DFT results

## Fe4Co (C2/m), (100) surface, 6.9 Å film
CHGNet 0.3.0 (machine-learned potential) results
specific surface energy: 1.55 J m⁻²

## WZ indium phosphide (11-20) surface, film 6.3 angstroms in thickness
PBE results
specific surface energy: 0.57 J m⁻²
experiment: InP (F-43m): surface energy = 0.86 J/m² (single crystal, (110) face, indentation bend fracture)

## wurtzite cadmium oxide (10-10) surface, film 15.5 angstroms in thickness
HSE06 results
conduction band minimum below the vacuum level: 5.10 eV

## InGaO3 (0001) surface (R-3), film 9.3 angstroms in thickness
LDA results
IP: 6.60 eV